Computed values

Compound & Symmetry & System & Theory & Remark & Calculated E_gap [eV] & observed \\
\hline
Sr2ZrTiO6 & #123 & keeping the Ba2ZrTiO6 lattice & evGW0@PBEsol & - & 3.93 & - \\
1T-NbTe2 & - & -1.6% strain applied along the [11-20] axis & HISS & - & 0.00 & unstrained NbTe2 (C2/m): band gap = 0 eV (a metal, no gap) \\
V3Mo3Si2 & R32 & - & hybrid DFT (HSE06) & - & 0.00 & - \\
HfRh2Al5 & #8 & - & hybrid DFT (HSE06) & - & 0.00 & - \\
VFeGaC & #164 & - & hybrid DFT (HSE06) & - & 0.00 & - \\
PdGa2F8 & #12 & - & SCAN0 & - & 3.97 & - \\
Ge3S2Te4 & #156 & pressurized to 3 GPa & vdW-DF3-opt2 & - & 0.00 & - \\
CdSn3Se4 & #166 & - & DFT (r2SCAN) & doubtful: the gap is so narrow that the bands may be crossed or inverted & 0.05 & - \\
half-Heusler MgCuSb & - & (001)-plane biaxial strain: +3% & DFT (LDA) & - & 0.00 & - \\
SrCaZrVO6 & #216 & - & TPSS & - & 0.00 & - \\
Sc2PtCu2 & #139 & -2.4% strain applied along the [110] axis & optB88-vdW & - & 0.00 & - \\
Sc2H2FBr3 & P3m1 & +4.5% shear strain between [11-20] and [0001] & GW (G₀W₀@r²SCAN) & - & 4.90 & - \\
CSe2 & #136 & - & PBEsol+D3(BJ)+SOC & - & 2.27 & - \\
SnMg5Se4Te2 & P3m1 & - & hybrid DFT (HSE06) & - & 1.58 & - \\
H4Hg2N2BrCl & #25 & - & DD-r²SCANH & - & 4.45 & - \\
Ru2PtPdNi4 & #25 & under biaxial strain of +2% in the (010) plane, other dimensions fixed & DFT (r2SCAN) & - & 0.00 & - \\